Computed values

We ran r2SCAN meta-GGA on Ca7GeN6 (Pbcn) and found that its Fröhlich α (holes) is 3.75 and its polaron binding energy for holes is 220 meV.

We ran r2SCAN meta-GGA on Ga2Cs3F9 (P6_3/mmc) and found that its Fröhlich α (holes) is 24.7.

When MgS (magnesium sulfide) (P6_3mc) is calculated with r2SCAN meta-GGA, the Fröhlich α (holes) is 2.46 and the polaron binding energy for holes is 137 meV.

We ran r2SCAN+rVV10 and r2SCAN on SnBa2S4 (P2_1/c) and found that its Fröhlich α (holes) is 5.16 and its polaron binding energy for holes is 134 meV.